Computed values

With r²SCAN, we obtain for Y2PdGeSi in C2/m an avg. Bader vol. (Y) of 16.2 Å^3, an avg. Bader vol. (Pd) of 21.9 Å^3, an avg. Bader vol. (Ge) of 28.3 Å^3 and an avg. Bader vol. (Si) of 19.1 Å^3. Calculations on InMgNi in Fddd, No. 70 with r²SCAN yield an avg. Bader vol. (Mg) of 7.0 Å^3, an avg. Bader vol. (Ni) of 21.3 Å^3 and an avg. Bader vol. (In) of 23.2 Å^3. With r²SCAN, we obtain for Sr2Au5Al3 in Ibam an avg. Bader vol. (Sr) of 18.5 Å^3, an avg. Bader vol. (Au) of 30.1 Å^3 and an avg. Bader vol. (Al) of 9.4 Å^3. With r2SCAN+rVV10, we obtain for ordered Rb0.25K0.75Br in Cmmm, No. 65 an avg. Bader vol. (Rb) of 28.6 Å^3, an avg. Bader vol. (K) of 22.3 Å^3 and an avg. Bader vol. (Br) of 48.4 Å^3.